Calculated properties

Task: estimate the r²SCAN result for the (011̄2) surface plane of rhombohedral zirconium ruthenium antimonide Zr₃Ru₄Sb (R3̄m) (ZrSb-terminated, with 2 Ru beneath and, on the other side, terminated by 2 Ru, with 2 Zr beneath).
Answer: average surface energy 2.11 J/m2 and mean direction-averaged surface stress (tensile positive) 2.6 N/m

Task: estimate the r²SCAN result for the (0001) surface plane of hexagonal zirconium osmium arsenide ZrOsAs (P6̄2m) (Os₃As₂-terminated, with Zr₃As beneath and, on the other side, Zr₃As-terminated, with Os₃As₂ beneath).
Answer: average surface energy 2.08 J/m2 and mean direction-averaged surface stress (tensile positive) 0.9 N/m

Task: estimate the r²SCAN result for the (010) surface plane of orthorhombic yttrium cobalt rhodium silicide YCo₂RhSi₂ (Imma) (YRh-terminated, with Si beneath and, on the other side, Si-terminated, with 2 Co beneath).
Answer: average surface energy 2.20 J/m2 and mean direction-averaged surface stress (tensile positive) 1.4 N/m

Task: estimate the r²SCAN result for the (001) surface plane of tetragonal Ba₄CaMg intermetallic (P4/mmm) (Ba-terminated, with Ca beneath and, on the other side, Ba-terminated, with Mg beneath).
Answer: average surface energy 0.27 J/m2 and mean direction-averaged surface stress (tensile positive) 0.2 N/m

Task: estimate the r²SCAN result for the (100) surface plane of cubic cobalt boride Co₂₃B₆ (Fm3̄m) (terminated by 2 Co, with B beneath and, on the other side, B-terminated, with 4 Co beneath).
Answer: average surface energy 2.71 J/m2 and mean direction-averaged surface stress (tensile positive) 1.0 N/m

Q: What does r²SCAN give for the (111) surface plane of cubic FePd₇ intermetallic (Fm3̄m) (terminated by 4 Pd, with FePd₃ beneath and, on the other side, FePd₃-terminated, with 4 Pd beneath)?
A: The average surface energy is 1.55 J/m2 and the mean direction-averaged surface stress (tensile positive) is 2.2 N/m.

Task: estimate the r²SCAN result for the (101) surface plane of tetragonal SrIn₄ intermetallic (I4/mmm) (Sr-terminated, with In beneath and, on the other side, In-terminated, with In and In beneath).
Answer: average surface energy 0.57 J/m2 and mean direction-averaged surface stress (tensile positive) 0.8 N/m

Q: What does r²SCAN+U give for the (110) surface plane of tetragonal gallium molybdenum oxide GaMoO₄ (I4₁md) (terminated by 2 O, with GaMo beneath)?
A: The average surface energy is 1.21 J/m2, the E_SS − E_V (filled surface states) is 1.00 eV and the mean direction-averaged surface stress (tensile positive) is 1.8 N/m.

Task: estimate the r²SCAN result for the (001) surface of La2NiCuGe4 (Amm2) (ending in half a plane of Ge over Ge and La and, on the other side, ending in half a plane of Ge over La).
Answer: average surface energy 1.43 J/m2 and mean direction-averaged surface stress (tensile positive) 0.4 N/m

Task: estimate the r²SCAN result for the (110) surface plane of orthorhombic titanium ruthenium silicide TiRuSi (Ima2) (Ru-terminated, with Si beneath and, on the other side, Ti-terminated, with Ru, Ti and RuSi beneath).
Answer: average surface energy 2.56 J/m2 and mean direction-averaged surface stress (tensile positive) 0.4 N/m

Q: What does r²SCAN give for the (010) surface plane of orthorhombic Li₂In intermetallic (Cmcm) (terminated by a half-occupied layer of Li, with Li beneath and, on the other side, terminated by a half-occupied layer of Li, with LiIn beneath)?
A: The average surface energy is 0.79 J/m2 and the mean direction-averaged surface stress (tensile positive) is 0.5 N/m.

Task: estimate the r²SCAN result for the (111) surface plane of cubic VCrMnAl intermetallic (F4̄3m) (terminated by a half-occupied layer of Cr, with V beneath and, on the other side, terminated by a half-occupied layer of Cr, with Al beneath).
Answer: average surface energy 2.51 J/m2 and mean direction-averaged surface stress (tensile positive) -1.1 N/m

Q: What does r²SCAN give for the (100) surface plane of inverse Heusler Fe₂CoGe (FeCo-terminated, with FeGe beneath and, on the other side, FeGe-terminated, with FeCo beneath)?
A: The average surface energy is 2.11 J/m2 and the mean direction-averaged surface stress (tensile positive) is 2.9 N/m.

Q: What does r²SCAN give for the (101) surface plane of tetragonal thorium aluminum hydride Th₂AlH₄ (I4/mcm) (H-terminated, with H beneath and, on the other side, Th-terminated, with H beneath)?
A: The average surface energy is 1.14 J/m2 and the mean direction-averaged surface stress (tensile positive) is 0.4 N/m.

Q: What does r²SCAN give for the (001) surface plane of monoclinic Au₂InGa intermetallic (P2₁/m) (terminated by a half-occupied layer of Ga, with Au beneath and, on the other side, terminated by a half-occupied layer of Ga, with In beneath)?
A: The average surface energy is 0.79 J/m2 and the mean direction-averaged surface stress (tensile positive) is 0.8 N/m.

Q: What does r²SCAN give for the (001) surface plane of orthorhombic Ti₃AuAl₂ intermetallic (Cmmm) (terminated by 3 Ti, with AuAl₂ beneath and, on the other side, AuAl₂-terminated, with 3 Ti beneath)?
A: The average surface energy is 2.19 J/m2 and the mean direction-averaged surface stress (tensile positive) is 1.0 N/m.